## a Si dangling bond (backed by three N) with added F near the interface of Si3N4 on the polar faces of Al0.25Ga0.75N, 1.0 Å into the amorphous Si3N4 from interface 2, the N face, (000-1), of Al0.25Ga0.75N against Si3N4
HISS results
remark: one site in one model; shallow levels aren't counted; a lower structure may be missing; the carrier is trapped on other atoms nearby
stable charge state at the VBM of Al<sub>0.25</sub>Ga<sub>0.75</sub>N: 2 e
most stable defect charge when the Fermi energy is at the bottom of the Al<sub>0.25</sub>Ga<sub>0.75</sub>N conduction band: 0.00 e

## N-decorated V_O near the interface between SiO<sub>2</sub> and the polar Al<sub>0.25</sub>Ga<sub>0.75</sub>N surfaces, 1.0 Å inside a-SiO<sub>2</sub>, from interface 1, the metal face (0001) of Al<sub>0.25</sub>Ga<sub>0.75</sub>N against SiO<sub>2</sub>
HISS results
remark: one site in one model; shallow levels aren't counted
stable charge state at the VBM of Al<sub>0.25</sub>Ga<sub>0.75</sub>N: 3 e
most stable defect charge when the Fermi energy is at the bottom of the Al<sub>0.25</sub>Ga<sub>0.75</sub>N conduction band: -1 e